Formula, Symmetry, Method, Result
ZrPtY2O6, No. 12, r2SCANh, magnetic moment 0.00 μB/atom
Mo2TcNi3Si3, Pnma, r²SCAN, calculated bandgap 0.00 eV
B6C, No. 166, r²SCAN, compression modulus 236 GPa
BaYCuFeO5, P4mm, HSE06, calculated minimum direct energy gap 3.27 eV